With transition-state theory on ωB97M-V//PBE0-D3(BJ), we obtain for the gas-phase reaction MoO2(Me-amd)2 + NH3 → MoO2(NH2)(Me-amd) + HMe-amd (Me-amd: N,N'-dimethylacetamidinato) (remark: not checked against measurements; the saddle lies below the separated products; the barrier from the reactants' complex may be much higher) a common logarithm of the pseudo-unimolecular rate constant in s⁻¹ at 200 °C with the co-reactant at 100 Pa of -2.0, a common logarithm of the pseudo-unimolecular rate constant in s⁻¹ at 300 °C with the co-reactant at 100 Pa of -1.5 and a common logarithm of the pseudo-unimolecular rate constant in s⁻¹ at 400 °C with the co-reactant at 100 Pa of -1.0.
With ωB97M-V//ωB97X-D3(BJ), we obtain for gaseous Al(CF3) (name: (trifluoromethyl)aluminium) an E(cation, optimized) − E(cation, neutral geometry) of -0.39 eV and a change in anion energy upon geometry optimization from the neutral structure of -0.08 eV.
Calculations on interstitial H in a non-crystalline In-Ga-Zn mixed oxide (In:Ga:Zn = 1:1:2 by moles of metal) (162-atom sample no. 7) with HSE06 (relaxed in HSE06) + transition-state theory with r2SCAN prefactors (remark: a learned potential made the glass; the activation energy is too high, to judge by measurements; corrected for the glass's own relaxation) yield a base-10 logarithm of the defect diffusivity in cm²/s at 100 °C in the +1 charge state of -18.4, a base-10 logarithm of the defect diffusivity in cm²/s at 200 °C in the +1 charge state of -14.7, a base-10 logarithm of the defect diffusivity in cm²/s at 300 °C in the +1 charge state of -12.3 and a base-10 logarithm of the defect diffusivity in cm²/s at 400 °C in the +1 charge state of -10.6.
With RPBE//rev-vdW-DF2, we obtain for the reaction 11/3 CoAl(s) + Co(CO)3(NO)(g) → 4/3 Al2O3(s) + AlN(s) + 14/3 Co(s) + 3 C(s) (remark: this method missed its lab check, putting depositions too far uphill) a ΔE_rxn (electronic) of -11.39 eV, a free energy of reaction, ΔGr, at 200 °C and a partial pressure of 1 bar for each gas of -9.62 eV, a free energy of reaction, ΔGr, at 300 °C and a partial pressure of 1 bar for each gas of -9.27 eV and a free energy of reaction, ΔGr, at 400 °C and a partial pressure of 1 bar for each gas of -8.91 eV.